Ru₇Al intermetallic (space group Fm3̄m) / HSE06 hybrid DFT (remark: doubtful) / near-Fermi-level density of states (DOS, window half-width ≈ 0.2 eV) 1.020 states/eV per atom
Cr2IrAu5 (space group I4/mmm) / DFT (PBEsol) / near-Fermi-level density of states (DOS, window half-width ≈ 0.2 eV) 0.657 states/eV per atom / electron spin polarization in an energy window around E_F 71.05 % / largest on-site spin moment 3.541 Bohr magnetons
ZrIr₂ intermetallic (space group Cmmm), with the lattice vectors of TiIr₂ / OFR2 / near-Fermi-level density of states (DOS, window half-width ≈ 0.2 eV) 0.522 states/eV per atom
HfAgCu intermetallic (space group P4/nmm) / HSE06 hybrid DFT / near-Fermi-level density of states (DOS, window half-width ≈ 0.2 eV) 0.302 states/eV per atom / C11 130.8 GPa / C12 148.1 GPa / C13 101.1 GPa / C33 191.1 GPa / C44 50.32 GPa